Simulation summary

Calculations on Cl in place of one Ti atom 5.1 Å below the Si/Ti-terminated Ti5Si3(0001) surface (Cl relaxes off the site) with rev-vdW-DF2 (remark: not fully relaxed) yield a Cl height above the topmost atoms of the clean surface of -3.91 Å, a Cl displacement from the ideal lattice site of 2.01 Å, a shortest Cl–Ti distance of 2.39 Å, an atoms-in-molecules (AIM) charge of chlorine of -0.91 e and a maximal displacement magnitude among host atoms of 0.28 Å.